| compound | space group | case | method | remark | defect formation energy [eV] |
|---|---|---|---|---|---|
| Ba2Ir3O8 | C2/m | neutral O vacancy (site 2 of 3), 26-atom cell, from the pure elements | HSE | doubtful: it includes the strain energy of another functional's geometry | 3.14 |
| Hf2SnS5Se | - | neutral Hf vacancy (next to 6 S) in a sheet, 27-atom cell, from the pure elements | PET-MAD-S 1.6 (machine-learned potential) | - | 7.76 |
| In2 Sn1 Te1 | I-42d | neutral Sn on the Te site, 32-atom simulation cell, with respect to the elemental phases | r²SCAN | doubtful | 1.39 |
| ordered WGe0.5Si1.5 | P21/m | neutral vacancy on the W sublattice (next to 2 Ge and 8 Si), 24-atom simulation cell, with respect to the elemental phases | PET-OMat-S (machine-learned potential) | - | 3.05 |